Crystal	Symmetry	Case	Method	Ionisation energy [eV]
GeS<sub>4</sub>Si	No. 82	(1 0 0) face	DFT (r2SCAN)	6.31
BiCsS<sub>4</sub>Si	No. 14	(1 0 0) face	r²SCAN+rVV10	4.05
CuS<sub>3</sub>Sb	No. 148	(0001) face	DFT (r2SCAN)	5.94
MgO<sub>4</sub>SnZn	No. 91	(0 0 1) face	DFT (r2SCAN)	6.34